Calculated properties

SevenNet-0 (machine-learned potential) predicts that a neutral O interstitial in GeO2 (space group Pa-3) (24-atom cell, O-rich) has a defect formation enthalpy ΔH_f of 2.65 eV.

DFT-r2SCAN predicts that a neutral vacant tin site in SnGe5 (space group #156) (24-atom cell, Ge-rich) has a defect formation enthalpy ΔH_f of 2.69 eV.

DFT-r2SCAN predicts that a neutral silicon-on-carbon antisite defect (site 4 of 6) in TiSi5C6 (space group #156) (48-atom cell, from the pure elements) (remark: doubtful: it includes the strain energy of another functional's geometry) has a defect formation enthalpy ΔH_f of 4.58 eV.

AM05 predicts that a neutral vacant oxygen site in spinel cadmium gallate (28-atom cell, from the pure elements) (remark: doubtful: it includes the strain energy of another functional's geometry) has a defect formation enthalpy ΔH_f of 3.82 eV.

PBE+D3(BJ) gives a neutral vacant silicon site (site 2 of 3) in Ge2Si5C (space group #25) (32-atom cell, from the pure elements) (remark: doubtful: it includes the strain energy of another functional's geometry) a defect formation enthalpy ΔH_f of 1.96 eV.

PW91 predicts that a neutral germanium-on-silicon antisite defect in WGeSi (space group #107) (27-atom cell, from the pure elements) (remark: doubtful: it includes the strain energy of another functional's geometry) has a defect formation enthalpy ΔH_f of 0.67 eV.

optB88-vdW gives a neutral lithium interstitial in PtSnSSe3 (space group #156) (24-atom cell, from the pure elements) (remark: doubtful: it includes the strain energy of another functional's geometry) a defect formation enthalpy ΔH_f of -1.26 eV.

PET-OMat-S (machine-learned potential) predicts that a neutral vacant germanium site (site 3 of 7) in Ge7Si3 (space group #160) (30-atom cell, Ge-rich) has a defect formation enthalpy ΔH_f of 2.33 eV.

DFT-PBE gives a neutral hydrogen interstitial in Ti5SiN8 (space group #82) (28-atom cell, from the pure elements) a defect formation enthalpy ΔH_f of 0.19 eV.

MACE-MPA-0 (machine-learned potential) gives a neutral vacant arsenic site in CoAs (cobalt arsenide) (space group #62) (32-atom cell, As-rich) a defect formation enthalpy ΔH_f of 2.17 eV.

DFT-PBEsol gives a neutral native mercury interstitial in CuBa2HgO4 (space group #123) (32-atom cell, from the pure elements) a defect formation enthalpy ΔH_f of 1.17 eV.

DFT-r2SCAN predicts that a neutral V vacancy (site 2 of 2) in VN (space group P63/mmc) (32-atom cell, N-rich) (remark: doubtful: it includes the strain energy of another functional's geometry) has a defect formation enthalpy ΔH_f of 0.64 eV.